Calculated properties

Within rev-vdW-DF2, the transition state for diffusion of F into the Ti(0001) surface (1.9 F atoms/nm², between its most stable site on the surface and that up to 2.15 Å deep) (remark: magnetic, but relaxed without spin) is found to have a F vibrational frequency (lower of two transverse modes, frozen lattice) of 246 cm-1 and a higher of the two F vibrational frequencies perpendicular to the path (host atoms fixed) of 409 cm-1.
An ordered monolayer of the phosphonic acid C11H26NO3P (R-PO(OH)2 → RPO3H* + H*, R = 11-aminoundecyl, H* on a surface anion) on bare monoclinic HfO2(001) (2.53 molecules per nm², 2 per cell) was studied in rev-vdW-DF2 (remark: this kind of calculation missed its lab check; protons moved, so the layer isn't quite the equation's product; includes a rearrangement of the surface), where its SAM thickness (uncoated surface's top atom to molecules' top atom, H atoms excluded) equals 8.8 Å.
Within HSE06 on r2SCAN+rVV10 geometries, Pca2₁ ZrO$_{2}$ with Y on 6.25% and Nb on 6.25% of the cation sites (clamped to the polar phase's (001) plane at +2% biaxial strain, in its own lowest orientation, one quasi-random Zr28Y2Nb2O64 cell) (remark: not checked against measurements) is found to have a ΔE$_{HOMO}$ relative to the polar Pca2_1 film, aligned at the anions of -0.02 eV and a conduction-band offset relative to the polar Pca21 film (anion-aligned) of 0.00 eV.
Within CCSD(T)//ωB97X-D3(BJ), Co(CH$_{2}$CHCH$_{2}$)(CO)$_{3}$ + BCl$_{3}$ → CoCl(CO)$_{3}$ + BCl$_{2}$CH$_{2}$CHCH$_{2}$ (gas-phase ligand exchange) (remark: not checked against measurements; a large T1 diagnostic) is found to have an enthalpy of reaction at 298 K of 59.4 kJ/mol.
An Au-on-Hf substitution in zircon-type hafnium(IV) silicate was studied in DD-RSH-CAM, where its closest gold–oxygen distance, charge state -1 equals 2.02 Å, its off-centre displacement of the Au atom at charge -1 equals 0.11 Å, its closest gold–oxygen distance, charge state -2 equals 2.19 Å, its off-centre displacement of the Au atom at charge -2 equals 0.00 Å, its closest gold–oxygen distance, charge state -3 equals 2.30 Å and its off-centre displacement of the Au atom at charge -3 equals 0.01 Å.
The band of the Si-H stretch of SiH3 bonded to O (the highest in wavenumber of 3 such; one mode per cell) at the reacting site after the step O-H* + SiH3(NiPr2) → O-SiH3* + HNiPr2 on a-InGaZnO$_{4}$ (6.9 OH/nm²) (1.2 nm² cell) was studied in DFT-PBEsol (remark: one small patch, and a learned potential made the glass; the product may have lower forms), where its d$_{avg}$ of the bonds involved in the stretching mode equals 1.496 Å.
Within TASK on r2SCAN+rVV10 geometries, a shorted capacitor of polar (Pca21) HfO2 (111) between Ru(0001) electrodes (6 cation planes thick, hcp Ru strained to fit the film, abrupt single-domain model, polarization counted from cubic fluorite, with 1/2 O removed for each outermost cation at its top interface) (remark: not checked against measurements; such voltages were far off in lab checks, mostly with the wrong sign) is found to have a top-minus-bottom electron barrier asymmetry at D = 0, expressed as a voltage of -0.29 V.
Within DFT-PBEsol, the (501) surface of wolfram (W) (space group Im-3m, cubic) (unreconstructed, vicinal to (100)) (remark: not checked against measurements) is found to have a surface formation energy of 4.24 J/m^2. As measured, W (Im-3m) has a mean surface energy of 2.8 J/m² (solid-vapor surface).